Computed values

Compound & Space group & System & Theory & Result \\
\hline
Hf$_{4}$N$_{3}$ & I4/mmm & +0.75% strain applied along the [001] axis & PBEsol & V/N 13.0 Å³ per atom \\
ordered In$_{0.4}$Ga$_{0.6}$N & R3m & -3.6% biaxial strain in (0001), no Poisson relaxation & GFN1-xTB (tight binding) & energy difference ΔE with respect to the unstrained lattice 26.40 meV/atom; ⟨σ$_{∥}$⟩ (tension positive) -8.874 GPa \\